Simulation summary

crystal	symmetry	system	method	remark	result
InAl3P4	P-43m	Nb on Al's site, an ordered alloy	r2SCAN with HSE06 band edges	less sure for a partly filled d or f shell; the host's gap may be too narrow	(+2/+1) thermodynamic transition level above the valence band edge 0.41 eV; (+2/+1) thermodynamic transition level below the conduction band edge 1.99 eV; (+1/0) thermodynamic transition level above the valence band edge 1.11 eV; donor ionization energy (+1/0) 1.29 eV
cubic Y₂O₃	Ia3̄	silicon-vacancy pair (Si_{Y}–V_{O}), charge +2, C1 symmetry, local vibrational mode: the highest of 4	HSE06 at r2SCAN's lattice	its lab check passed, but had no case like this	mode frequency (harmonic) 799 cm^-1
bilayer of BiTeCl (Te-Bi-Cl from the bottom) on BiTeCl (Cl-Bi-Te from the bottom) with its upper layer shifted 5/12 of the cell's long diagonal from AcB BcA stacking	-	sites lettered from the bottom, anions in capitals, AcB CaB is at 1/3	r2SCAN+rVV10	not checked against measurements	energy relative to AcB CaB stacking 12.35 meV per unit cell; d_int (distance between the layers' facing atomic planes) 3.406 Å; out-of-plane potential difference (top minus bottom, in vacuum) -19.2 mV
elementary step CH₃CH(CH₃)OH* ⟶ CH₃CH(CH₂)OH* + H* on an Ir(111) surface precovered with hexafluoroacetylacetonate at 1.9 nm⁻²	-	1.61 nm² cell, hfac: hexafluoroacetylacetonate	rev-vdW-DF2	this method missed its lab check on clean surfaces' barriers; any barrier to entering the layer is left out	energy of the activated complex relative to the reactant in the gas phase -0.36 eV
dissociative electron attachment to gas-phase CHF₂CF₂CHF₂ yielding CHF₂CFCHF₂⁻ + F	-	parent molecule: 1,1,2,2,3,3-hexafluoropropane	CCSD(T)//ωB97X-D3(BJ)	not checked against measurements	thermodynamic energy threshold E_thr at 0 K 3.04 eV
intermediate of the gas-phase reaction Mo(N(CH3)2)4 + cyclo[NHSiH2NHSiH2] → Mo(NHSiH2NHSiH2N(CH3)2)(N(CH3)2)3	-	singlet, whose only reacting bonds are the old Mo-N and the old Si-N and the new Si-N, off the path; second reactant: a molecular model of a silazane ring of two Si; surface modeled: silicon nitride	ωB97M-V//ωB97X-D3(BJ)	not checked against measurements; a structure keeps a stray imaginary mode	enthalpy relative to the separated reactants at 298 K -43.5 kJ mol⁻¹
gaseous TaH4	-	name: tantalum tetrahydride	G0W0@ωB97X-D3(BJ)//ωB97X-D3(BJ)	not checked against measurements	BE of occupied level 1 (levels counted from the highest, degeneracies grouped) 7.7 eV; BE of occupied level 2 (levels counted from the highest, degeneracies grouped) 11.4 eV; BE of occupied level 3 (levels counted from the highest, degeneracies grouped) 11.7 eV; BE of occupied level 4 (levels counted from the highest, degeneracies grouped) 13.0 eV
amorphous Ga-Zn oxide (Ga:Zn = 5:1)	-	O atom (bonded to 2 Ga and 1 Zn; 3.25 Å from the defect) at interstitial H (charge -1; as a hydroxyl; nearest metals Ga at 2.3 Å, Ga at 2.3 Å, Zn at 3.0 Å, Ga at 3.0 Å and Ga at 3.1 Å)	LAK on r2SCAN geometries	such values missed their lab check; a learned potential made the glass; the structure isn't a minimum in HSE06; metals trap two of the electrons	¹⁷O NMR quadrupolar coupling parameter C_Q 5.23 MHz
TaN/o-Hf₀.₅Zr₀.₅O₂/TaN stack in short circuit ((001)-oriented Pca2_1 film, Ta-terminated (111) electrodes)	-	8 cation planes thick, ordered alloy, rock-salt TaN strained to fit the film, abrupt single-domain model, polarization counted from cubic fluorite, with 1/2 H added for each outermost cation at its top interface, polarized away from the top interface, planes counted from the interface that the polarization points away from	r2SCAN+rVV10	not checked against measurements	local cation–anion polar displacement normal to the interface at cation plane 2 0.31 Å; local cation–anion polar displacement normal to the interface at cation plane 3 0.32 Å; local cation–anion polar displacement normal to the interface at cation plane 4 0.33 Å; local cation–anion polar displacement normal to the interface at cation plane 5 0.33 Å; local cation–anion polar displacement normal to the interface at cation plane 6 0.33 Å; local cation–anion polar displacement normal to the interface at cation plane 7 0.33 Å
homogeneous gas-phase protolytic reaction between Ta(OH)₃Cl₂ and H₂O producing Ta(OH)₄Cl and HCl	-	-	transition-state theory with Eckart tunneling on PW6B95-D3(BJ)//ωB97X-D3(BJ)	the same calculation in ωB97M-V missed its lab check on rates	log10 k at 100 °C (high-pressure limit, k in cm³ molecule⁻¹ s⁻¹) -15.1; log10 k at 200 °C (high-pressure limit, k in cm³ molecule⁻¹ s⁻¹) -14.7; log10 k at 300 °C (high-pressure limit, k in cm³ molecule⁻¹ s⁻¹) -14.5; log10 k at 400 °C (high-pressure limit, k in cm³ molecule⁻¹ s⁻¹) -14.2
Ga₇AlAs₈	F4̄3m	bismuth at the arsenic position (Bi_{As}), ordered alloy, 16e, Ga×4 at 2.46 Å on average, optimal growth conditions for the defect, Δμ_Bi = 0 eV, Δμ_As = -0.85 eV (elemental reference)	r2SCAN with HSE06 band edges	not checked against measurements	defect formation energy ΔH_D,q (q = 0, E_F = E_V) 0.48 eV; ΔH_f (E_F = E_VBM + E_g/2) 0.48 eV
bare (1̄11) surface of monoclinic ZrO₂	-	O atom (bonded to O and 2 Zr of the surface) of adsorbed atomic O, 0.75 nm⁻² coverage	r2SCAN+rVV10	-	adsorbate–surface O–O bond length 1.48 Å; minimum adsorbate–substrate bond length d(O–Zr) 2.21 Å; longest O–Zr bond length to the surface 2.29 Å; height along the surface normal, measured from the adsorbate-free slab's topmost heavy atom 0.3 Å